## GaNi$_{3}$ in I4/mmm
r2SCAN results
density: 9.229 g/cm^3
avg. NN distance r$_{NN}$: 2.469 Å
lattice constant a: 3.642 Å
unit-cell parameter c: 6.669 Å
average distance from the Ga site to its 12 nearest neighbors: 2.504 Å

## LiLa2AuO2Te2 in P-4m2
PBEsol results
density: 7.645 g/cm^3
avg. NN distance r$_{NN}$: 2.583 Å
lattice constant a: 4.195 Å
unit-cell parameter c: 9.492 Å
average distance from the Te site to its 4 nearest neighbors: 2.773 Å